Task: estimate the r²SCAN result for the tetragonal LiAgSO4(1 0 0) surface in #82 (12.7 Å film).
Answer: ionisation energy 6.95 eV

Task: estimate the r²SCAN result for the trigonal Y2CN2O2(11-20) surface in #164 (7.4 Å film).
Answer: ionisation energy 4.83 eV

Q: What does PBEsol give for the (110) surface of Sr2Mn2SnO8 in C2/m (15.5 Å film)?
A: The ionisation energy is 4.13 eV.

Task: estimate the PBEsol result for the (100) surface of ZnP2 in Pna21 (9.2 Å film).
Answer: ionisation energy 5.01 eV

Q: What does PBEsol+D3(BJ) give for a two-dimensional crystal of tetragonal LiO2Cl in #138 (2 layers)?
A: The ionisation energy is 4.12 eV.

Q: What does HSE06 give for a (010) film of Fe2P2O7 (about 12 Å thick, with Sn for the outermost Fe) (remark: doubtful)?
A: The ionisation energy is 5.63 eV.

Q: What does PBEsol give for the monoclinic AgGaOS(0 0 1) surface in #14 (5.8 Å film)?
A: The ionisation energy is 6.07 eV.

Q: What does LDA give for the cubic CaZrF6(0 0 1) surface in #225 (12.8 Å film)?
A: The ionisation energy is 9.72 eV.

Q: What does MS0 give for a two-dimensional crystal of SiBiTe3?
A: The ionisation energy is 5.48 eV.

Q: What does HSE06 give for the cubic RbK2P(1 1 0) surface in #225 (16.8 Å film)?
A: The ionisation energy is 2.60 eV.

Q: What does r²SCAN+D4 give for the trigonal Ac2S2Te(11-20) surface in #164 (9.7 Å film)?
A: The ionisation energy is 4.54 eV.

Task: estimate the r²SCAN result for the (001) surface of FrAlPo2 in C2/c (12.3 Å film).
Answer: ionisation energy 4.80 eV